HSE03 run on BiSb₃Se₄Te₂ (Cm, #8) finished: computed min. direct gap = 0.913 eV
HSEsol run on Al₄InAs₃Sb₂ (C2, #5) finished: computed min. direct gap = 1.882 eV
r²SCAN run on AlIn₂PAs₂(100) surface (I-4m2, #119), 8.3-Å-thick slab finished: computed min. direct gap = 1.609 eV
EV93 run on B4PAs2Sb (Cm), (010) surface, 6.8 Å film finished: computed min. direct gap = 0.880 eV